Simulation summary

The reaction O(surface) + 1/2 S2(g) → S(surface) + 1/2 O2(g) on initially bare α-Al2O3(1-102), after replacing 4.1 O per nm² by S (1.22 nm² cell) was studied in HSE06//r²SCAN+rVV10 (remark: not checked against measurements), where its average reaction energy from zero to this coverage equals 2.32 eV.
The reaction H(g) → H(surface) on H-covered Co(0001) at a coverage of 19.0 H atoms/nm², starting from the clean surface (0.63 nm² cell) was studied in RPBE//r²SCAN+rVV10 (remark: r2SCAN+rVV10 missed its lab check), where its average reaction energy from zero to this coverage equals -2.59 eV.